DFT results

- La–Sc co-doped polar o-phase Hf0.5Zr0.5O2 (Pca2_1) with La on 3.12% and Sc on 3.12% of cation sites, compensated by vacancies on 1.56% of O sites, stress-free, one quasi-random Hf15Zr15LaScO63 cell: r2SCAN+rVV10 unit-cell volume per cation site 33.74 Å3, mean polar off-site displacement of the anion sublattice from fluorite 0.278 Å
- tetragonal ZrO2:Si (P42/nmc, Si at 9.38% of cations), stress-free, one quasi-random Zr29Si3O64 cell: r2SCAN+rVV10 unit-cell volume per cation site 33.36 Å3
- polar Pca2₁ phase of Hf0.5Zr0.5O2 with 3.12 cat.% Ga and F on 1.56% of anion sites, stress-free, one quasi-random Zr16Hf15GaO63F cell, uniform polarization reversal through the tetragonal structure: r2SCAN+rVV10 VTS per cation 33.57 Å3, calculated bandgap energy (at the transition state) 4.77 eV
- wurtzite-structure AlN containing 4.17 at.% boron and 4.17 at.% yttrium relative to total cations, stress-free, one quasi-random Al44B2Y2N48 cell: r2SCAN+rVV10 unit-cell volume per cation site 20.85 Å3, c/a ratio 1.599, mean wurtzite u value 0.3817